Calculated properties

(001)-oriented monoclinic CaGeP2O8 surface in C2/m, terminated by half a layer of Ca, with O beneath | r2SCAN meta-GGA | surface formation energy 0.88 J/m^2
bixbyite indium oxide, complex of a Mo dopant on an In site and a Zn dopant on an In site | PBE0 (remark: at or just beyond a band edge in HSE06) | (+/0) donor level above the valence band 3.14 eV | donor ionization energy (+/0) 0.17 eV